{"compound": "clean copper (111) surface", "system": "dicarbonyl(cyclopentadienyl)cobalt adsorbed on a full inhibitor layer of acetylacetone (enol) (bound by Hacac → C5H7O2* + ½ H2; 2.7 per nm²), in-plane cell area 1.48 nm²", "method": "r2SCAN+rVV10", "remark": "not checked against measurements; the inhibitors move aside, over an unknown barrier", "ΔE_ads for the molecularly adsorbed state (negative = stable) [eV]": -0.75}
{"compound": "clean ruthenium (0001) surface", "system": "HfCl4 adsorbed on a full inhibitor layer of 1-hexene (bound by BuCHCH2 → C6H11* + ½ H2; 4.4 per nm²), less one molecule per cell,, in-plane cell area 1.57 nm²", "method": "rev-vdW-DF2//r2SCAN+rVV10", "remark": "not checked against measurements; it binds more strongly between the inhibitors", "ΔE_ads for the molecularly adsorbed state (negative = stable) [eV]": -0.60}
{"compound": "bare TiN(100) slab", "system": "(ethylcyclopentadienyl)(pyrrolyl)ruthenium adsorbed on a full inhibitor layer of acetic acid (bound by AcOH → C2H3O2* + ½ H2; 5.6 per nm²), less one molecule per cell,, in-plane cell area 1.78 nm²", "method": "r2SCAN+rVV10", "remark": "not checked against measurements; its electronic state is in doubt", "ΔE_ads for the molecularly adsorbed state (negative = stable) [eV]": -1.34}
{"compound": "a-SiO2 with a Si-CH3 coverage of 4.1 nm⁻²", "system": "tetrakis(ethylmethylamido)hafnium adsorbed, in-plane cell area 1.45 nm²", "method": "ωB97M-V//r2SCAN+rVV10", "remark": "not checked against measurements; one patch of a glass that a learned potential made; the slab may have a lower form", "ΔE_ads for the molecularly adsorbed state (negative = stable) [eV]": -0.98}